Formula & Symmetry & Case & Method & Result \\
\hline
FePt₁₋ₓPdₓ (x = 0.25) & P4/mmm & randomly mixed alloy & DFT (r2SCAN) & mean absolute spin magnetic moment within Fe atomic spheres 3.29 μB; mean absolute spin magnetic moment within Pd atomic spheres 0.38 μB; mean absolute spin magnetic moment within Pt atomic spheres 0.43 μB \\
(GdₓBi₁₋ₓ)₂Sn₂O₇ (x = 0.875) & Fd3̄m & randomly mixed alloy & DFT (r2SCAN) & mean absolute spin magnetic moment within Gd atomic spheres 6.85 μB \\
Lu1.25Gd0.75O3 & Ia-3 & random alloy & DFT (r2SCAN) & mean absolute spin magnetic moment within Gd atomic spheres 6.84 μB \\
NiₓCo₁₋ₓAl (x = 0.5) & Pm3̄m & randomly mixed alloy & DFT (r2SCAN) & mean absolute spin magnetic moment within Ni atomic spheres 0.12 μB; mean absolute spin magnetic moment within Co atomic spheres 0.87 μB \\